- aqueous conversion of [Ag(CN)(H2O)2] (distorted T-shaped, singlet, ligand bound by 1 C) to [Ag(CN)(H2O)] (linear, singlet, ligand bound by 1 C), balanced by liquid water; ligand, in any protonation state: cyanide: PBE0-D3(BJ)/SMD//B3LYP-D4 with no outer waters (remark: not checked against measurements) standard ΔG at 25 °C -7.1 kJ/mol
- diamond cubic Si, complex formed by Al at a substitutional site and N at a substitutional site, minimum-energy configuration at every charge state: HSE06 hybrid DFT lowest eigenvalue of the elastic dipole tensor in charge state 0 (positive for lattice expansion) -14.2 eV, intermediate eigenvalue of the elastic dipole tensor in charge state 0 (positive for lattice expansion) -14.2 eV, highest principal component of the elastic dipole tensor, P_max (charge state 0, positive for expansion of the host) -13.0 eV
- La/Ta co-substituted Pca2₁ HfO₂ (La on 3.12% of cation sites, Ta on 3.12% of cation sites), no applied stress, random alloy modelled by one Hf₃₀LaTaO₆₄ SQS, single-domain, axis convention: 1 the longest axis, 3 parallel to P on the fluorite-referenced branch: HSE06 hybrid DFT (remark: not checked against measurements) stiffness coefficient C44 97 GPa, stiffness coefficient C55 86 GPa, stiffness coefficient C66 130 GPa
- amorphous indium zinc oxide (In:Zn = 2:1 in atomic ratio) with interstitial hydrogen, independent structural model 3 with 168 atoms: HISS + transition-state theory with r²SCAN prefactors (remark: a learned potential made the glass; the activation energy is too high, to judge by measurements) Arrhenius activation energy of the defect diffusivity (q = +1, 100–400 °C) 1.77 eV, log10 of the frequency factor D_0 for diffusion in cm²/s, charge +1, 100–400 °C -1.9
- gas-phase dissociative ionization e⁻ + EtSH → C2H5⁺ + SH + 2 e⁻, parent molecule: ethanethiol: r²SCAN-D4//ωB97X-D3(BJ) (remark: not checked against measurements) thermochemical threshold at 0 K 11.17 eV
- C-type Y₂O₃, Ga interstitial migration, path: the lowest for long-range travel, charge +1: GGA-PBEsol (remark: a rival form or path lies close; not checked against measurements) lowest eigenvalue of the saddle-point elastic dipole tensor relative to the orientation-averaged ground state (positive for lattice expansion) 2.5 eV, intermediate principal value of the saddle-point elastic dipole tensor relative to the orientation-averaged ground state (positive = expansive) 4.1 eV, largest principal value of the saddle-point elastic dipole tensor relative to the orientationally averaged ground-state dipole tensor (positive for lattice expansion) 7.9 eV
- dissociative electron attachment to gas-phase BiOCl yielding BiCl⁻ + O: r²SCAN-D4//ωB97X-D3(BJ) (remark: not checked against measurements) thermochemical threshold at 0 K 1.90 eV
- breakdown of CH₃CC already adsorbed on iridium (111) into CH₃C* and adsorbed C: rev-vdW-DF2 (remark: the saddle has no imaginary mode on a rigid slab; the barrier may be too low, as DFT didn't follow the whole path) TS bond distance of the cleaving C–C bond 1.92 Å, Q_ads^TS (Bader, net) -0.54 e, ΔZPE‡ (forward) -0.06 eV
- clean (100)-oriented TiN surface, reaction Ru(dmbd)(CO)3 → Ru(CO)3* + dmbd* (Ru(dmbd)(CO)3 = tricarbonyl(2,3-dimethylbutadiene)ruthenium) at a full inhibitor layer of ethanol (bound by EtOH → C2H5O* + ½ H2; 6.7 per nm²), less one molecule per cell,, supercell area of 1.78 nm²: optB88-vdW//r²SCAN+rVV10 (remark: not checked against measurements; a structure isn't fully relaxed; from a constrained structure, not a true saddle) E_TS relative to the separated reactants 1.50 eV, transition-state destabilization by the inhibitor (positive if raised), inhibited minus uninhibited surface at their respective best sites 2.42 eV
- Cu (Fm-3m), freestanding 1.24 nm (111) film, thickness 6 ML, temperature 300 K, current direction [1-21]: PBEsol on rescaled r²SCAN geometries (remark: not checked against measurements) ballistic electrical conductance per unit width with a rigid -0.2 eV shift of the Fermi level 17.6 G₀/nm, ballistic electrical conductance per unit width with a rigid -0.1 eV shift of the Fermi level 17.9 G₀/nm, ballistic electrical conductance per unit width with a rigid +0.1 eV shift of the Fermi level 18.4 G₀/nm, ballistic electrical conductance per unit width with a rigid +0.2 eV shift of the Fermi level 18.6 G₀/nm
- clean Si(001)-(2×1) surface, ε_xx = ε_yy = −1.5%, reaction Pb (adatom) + Si (top layer) → Pb (top layer) + Si (adatom) (an adatom's exchange into the top layer), surface supercell of 2.29 nm²: HSE06-D3(BJ)//r²SCAN+rVV10 (remark: not checked against measurements) energy of the products relative to the reactants 0.41 eV
- Ge-Ge bond cleavage in Ge(GeH₃)F₂-GeH₃ (a cluster model of germanium) by OH⁻ in aqueous solution, 3 extra explicit H2O, [etchant] = 1 M, associative pathway: r²SCAN-D4/SMD//B3LYP-D4 (remark: this method missed its lab check) ΔG_RC relative to isolated reactants (T = 25 °C) 34.0 kJ/mol, relative free energy ΔG of the adduct IM1 at 25 °C (separated reactants taken as zero) -41.0 kJ/mol, Gibbs energy of the 2nd intermediate with respect to the infinitely separated reactants at 25 °C (bond ruptured, new group attached to the centre) 46.6 kJ/mol, relative Gibbs energy of the third transition state (hydrogen transfer, 25 °C, separated reactants = 0) 50.5 kJ/mol, G(product complex) − G(separated reactants) at 25 °C -52.0 kJ/mol
- glassy Si₃N₄, one H2 molecule, in one cell's bottleneck window, ringed by 4 silicon and 4 nitrogen atoms, centered 1.8 Å from the nearest atom of the unperturbed matrix, closest approach 1.87 Å between hydrogen and silicon: transition-state theory on r²SCAN+rVV10 (remark: not checked against measurements; a learned potential made the glass; for the intact gas, which may also react with the glass; uncertain by an order of magnitude or more; a real film may be far more permeable) decadic logarithm of the gas permeability coefficient in mol·m⁻¹·s⁻¹·Pa⁻¹ for that cell at infinite dilution and 25 °C -69.9, decadic logarithm of the gas permeability coefficient in mol·m⁻¹·s⁻¹·Pa⁻¹ for that cell at infinite dilution and 200 °C -49.1, decadic logarithm of the gas permeability coefficient in mol·m⁻¹·s⁻¹·Pa⁻¹ for that cell at infinite dilution and 400 °C -38.6, decadic logarithm of the gas permeability coefficient in mol·m⁻¹·s⁻¹·Pa⁻¹ for that cell at infinite dilution and 900 °C -28.0
- glassy SrTiO₃, reaction Sr-O + H2O → Sr-OH + H-O of one molecule with one Sr-O bond, for cleavage of one typical Sr–O bond of length 2.59 Å, Sr center bound to 7 O, departing O bound to 1 Ti and 3 Sr, angles at O of 106°, 110° and 118° to the bond: r²SCAN+rVV10 (remark: barely checked against measurements; a learned potential made the glass; other bonds change too; probably about 0.2 eV too low, to judge by coupled cluster on molecules; the search is unsure in glasses with a metal; the attacked bond doesn't fully break) saddle-point energy (isolated molecule + pristine glass taken as zero) 0.09 eV, activation energy relative to the molecule's lowest-energy state next to the bond 0.35 eV
- clean Mo(110) surface, C atom (bonded to 3 H and Pt, and to 2 Mo of the surface) of intact adsorbed Pt(MeCp)Me3, coverage = 0.89/nm2: r²SCAN+rVV10 (remark: partly dissociated, with a bond stretched by over 18%) shortest C-H bond distance 1.09 Å, distance from C to its farthest bonded H neighbor 1.17 Å, C–Pt bond length 2.12 Å, shortest C(adsorbate)–Mo(surface) bond length 2.54 Å, longest C–Mo bond length to the surface 2.58 Å, Δz above the uppermost heavy atom of the adsorbate-free surface 2.2 Å
- amorphous SiO₂ with 4.1×10¹⁴ OH/cm², reaction [C5H13O2Si]* + Ru(chd)(CO)3 → [C5H13O2Si]Ru(chd)(CO)2* + CO (Ru(chd)(CO)3 = tricarbonyl(1,3-cyclohexadiene)ruthenium) at a full inhibitor layer of trimethoxy(propyl)silane (bound by Si(nPr)(OMe)3 + H* → SiC5H13O2* + CH4O; 2.8 per nm²), less one molecule per cell,, supercell area of 1.45 nm²: ωB97M-V//r²SCAN+rVV10 (remark: not checked against measurements; an unconfirmed saddle; one patch of a glass that a learned potential made; the slab has a lower form) E_TS relative to the separated reactants 0.94 eV, surface reaction barrier starting from the adsorbed state 1.71 eV
- NiAl (Pm-3m), Ir on Ni's site: LAK + defect scattering theory (remark: not checked against measurements) specific residual resistivity (dilute limit) 3.63 μΩ cm per at.%
- the (1 0 11)[010] symmetric tilt grain boundary in C11b WSi2: r2SCAN meta-GGA largest interstitial void radius, measured to the nearest nucleus 2.12 Å
- Li4Ba3Bi4 (Immm), r2SCAN structure, axes a < b < c: LAK + Boltzmann transport with a constant mean free path (remark: the same calculation in r2SCAN missed its lab check; without dispersion, so weakly bound layers or chains may lie too far apart; so anisotropic that a polycrystal's value can lie far from the mean) 1/(e·abs(mean R_H)) at 295 K 0.0532 ×10²² cm⁻³, μ_H/λ at 295 K (mean free path λ in nm) 10.1 cm²/Vs
- gas-phase dissociation BH2(OEt) → BH(OEt) + H: CCSD(T)//ωB97X-D3(BJ) (remark: not checked against measurements) bond dissociation energy at 0 K 4.43 eV
- (111) silicon with a SiO₂ overlayer, Si dangling bond (backed by three Si, a centre of the Pb family) near the interface, Si side, 1.1 Å from interface 1, Fermi level at the top of the Si valence band, w.r.t. H₂ molecules: r2SCAN meta-GGA (remark: one site in one model; not checked against measurements) defect formation energy from the H-passivated site, charge state +1 1.13 eV, defect formation energy from the H-passivated site, charge state 0 1.04 eV, defect formation energy from the H-passivated site, charge state -1 1.87 eV
- the reaction Pt(CH3)* → Pt(CH2)* + H* on Si-terminated PtSi(011) (axes b < a < c): harmonic transition-state theory on optB88-vdW//rev-vdW-DF2 (remark: the same calculation in rev-vdW-DF2 missed its lab check on barriers; the barrier may be too low, as DFT didn't follow the whole path) lg(k_fwd/s⁻¹) at 200 °C 3.7, lg(k_fwd/s⁻¹) at 300 °C 5.2, lg(k_fwd/s⁻¹) at 400 °C 6.2, log10 of the reverse rate constant in s⁻¹ at 300 °C, per site at unit coverages 6.4
- an isolated pair of neutral F and Si atoms, lowest electronic state found, spin-unrestricted: scalar-relativistic r²SCAN expectation value of the S² operator with the atoms 0.1 Å apart 3.75, expectation value of the S² operator with the atoms 0.125 Å apart 3.75, expectation value of the S² operator with the atoms 0.15 Å apart 0.75, expectation value of the S² operator with the atoms 0.2 Å apart 0.76, expectation value of the S² operator with the atoms 0.25 Å apart 0.76, expectation value of the S² operator with the atoms 0.3 Å apart 0.77
- gaseous ScCl2(NEtMe): PBE0-D3(BJ) dipole moment μ 3.48 D, ε_HOMO -6.96 eV, calculated ΔE_HOMO-LUMO 4.75 eV, zero-point vibrational energy 295.1 kJ/mol, standard molar entropy at 298 K 438 J/(mol K), harmonic wavenumber of the strongest infrared band 464 cm^-1